Computed values

Compound & Symmetry & System & Theory & Remark & Formation energy [eV per atom] \\
\hline
Nb$_2$CSe$_2$ & R$\bar{3}$m & initial space group R$\bar{3}$m & DFT (LDA) & doubtful: it includes the strain energy of another functional's geometry & -0.85 \\